{"formula": "a-InGaZnO (In:Ga:Zn = 5:1:6) with one O atom replaced by N", "case": "at an O site originally bonded to Ga at 1.82 Å, Zn at 1.85 Å, In at 2.06 Å", "xc": "HISS", "remark": "a learned potential made the glass; not checked against measurements, and a related check on crystals missed; a single hole may be bound too weakly; one site in one model", "effective correlation energy U [eV]": 0.17}